Calculated properties

r²SCAN predicts that Ti3PdAu (I4mm) has a Fermi-level density of states of 0.57 per eV per atom.